Calculated properties

| compound | system | method | remark | result |
|---|---|---|---|---|
| bilayer of SnSSe (S-Sn-Se from the bottom) in AbC BaC stacking | registry given bottom first, anions in caps | r2SCAN+rVV10 | not checked against measurements | stacking energy ΔE_stack relative to the AbC AcB registry -5.03 meV per unit cell; potential step ΔV (upper minus lower vacuum) 524.1 mV; interlayer charge transfer (electrons moved from the lower to the upper layer) 2.60 ×10¹² cm⁻² |
| heterobilayer of SnSSe atop SnS2 obtained from AbC CbA stacking by shifting the upper layer 7/12 of the cell's long diagonal, S-Sn-Se from the bottom | lateral sites named A, B, C from below, anions in upper case, cations in lower case, layers strained to a common in-plane lattice, AbC AcB at 1/3 | r2SCAN+rVV10 | not checked against measurements | stacking energy ΔE_stack relative to the AbC AcB registry 7.51 meV per unit cell; spacing of the atomic planes bounding the van der Waals gap 3.108 Å; potential step ΔV (upper minus lower vacuum) 293.9 mV |
| PtSSe (S-Pt-Se from the top) on HfS2 halfway between AbC AcB and AbC BaC stacking | stacking written from the bottom layer up, anion sites capitalized, lattice mismatch fully accommodated by strain | optB86b-vdW | not checked against measurements; sensitive to the choice of valence shells | stacking energy ΔE_stack relative to the AbC AcB registry 21.29 meV per unit cell; spacing of the atomic planes bounding the van der Waals gap 3.165 Å |
| heterobilayer of SnSSe over ZrSe2, stacked AbC BaC, with atomic planes Se, Sn, S from the bottom up in the upper layer | stacking written from the bottom layer up, anion sites capitalized, lattice mismatch fully accommodated by strain | rev-vdW-DF2 | not checked against measurements; sensitive to the choice of valence shells | stacking energy ΔE_stack relative to the AbC AcB registry 19.57 meV per unit cell; spacing of the atomic planes bounding the van der Waals gap 3.108 Å |
| SnSSe (S-Sn-Se from the top) on HfSe2 halfway between AbC AcB and AbC BaC stacking | stacking written from the bottom layer up, anion sites capitalized, lattice mismatch fully accommodated by strain | rev-vdW-DF2 | not checked against measurements; sensitive to the choice of valence shells | stacking energy ΔE_stack relative to the AbC AcB registry 21.63 meV per unit cell; spacing of the atomic planes bounding the van der Waals gap 3.183 Å |
| ZrSSe on SnS2 with the S plane at the interface (S-Zr-Se upward), AbC CbA stacking | stacking written from the bottom layer up, anion sites capitalized, lattice mismatch fully accommodated by strain | r2SCAN+rVV10 | not checked against measurements | stacking energy ΔE_stack relative to the AbC AcB registry 62.58 meV per unit cell; spacing of the atomic planes bounding the van der Waals gap 3.657 Å; potential step ΔV (upper minus lower vacuum) -125.0 mV |
| heterobilayer of ZrSSe atop ZrSe2 obtained from AbC CbA stacking by shifting the upper layer 5/12 of the cell's long diagonal, S-Zr-Se from the bottom | lateral sites named A, B, C from below, anions in upper case, cations in lower case, layers strained to a common in-plane lattice, AbC AcB at 1/3 | r2SCAN+rVV10 | not checked against measurements | stacking energy ΔE_stack relative to the AbC AcB registry 7.07 meV per unit cell; spacing of the atomic planes bounding the van der Waals gap 3.162 Å; potential step ΔV (upper minus lower vacuum) -54.9 mV |
| a bilayer of PtSSe (S-Pt-Se from the bottom) on ZrS2 in AbC BaC stacking | sites lettered from the bottom, anions in capitals, strained to a common lattice | rev-vdW-DF2 | not checked against measurements; sensitive to the choice of valence shells | stacking energy ΔE_stack relative to the AbC AcB registry 8.42 meV per unit cell; spacing of the atomic planes bounding the van der Waals gap 2.903 Å |
| an antiparallel bilayer of CdI2-type ZnBr2 on HfSe2 in AbC CbA stacking | sites lettered from the bottom, anions in capitals, strained to a common lattice | optB86b-vdW | not checked against measurements; sensitive to the choice of valence shells | stacking energy ΔE_stack relative to the AbC AcB registry 66.20 meV per unit cell; spacing of the atomic planes bounding the van der Waals gap 3.729 Å |